{"formula": "Na4Ca2TiP4", "sg": "Cc", "xc": "r2SCAN meta-GGA", "m_e* (DOS) [m_0]": 0.85, "effective density of states in the conduction band at 300 K [cm^-3]": 2e+19, "splitting between the lowest and second-lowest conduction bands [eV]": 0.30, "hole mass [m_0]": 2.7, "m_h* (DOS) [m_0]": 4.9, "VB effective density of states at 300 K [cm^-3]": 2.7e+20}